vanadium on W's site beside C on S's site in free-standing monolayer 2H-WS2 was studied in r2SCAN+rVV10 (remark: not checked against measurements), where its binding energy (positive if they attract) (between neutral defects) equals 0.14 eV. Within rev-vdW-DF2, N on S's site beside N on S's site across the layer in free-standing monolayer 2H-MoS2 (remark: not checked against measurements) is found to have a binding energy (positive if they attract) (between neutral defects) of 0.26 eV.